Computed values

PBEsol gives CsRb2TcO4 (space group I-4, tetragonal) (remark: without LO-TO splitting) a highest optical phonon frequency at Γ of 785 cm⁻¹.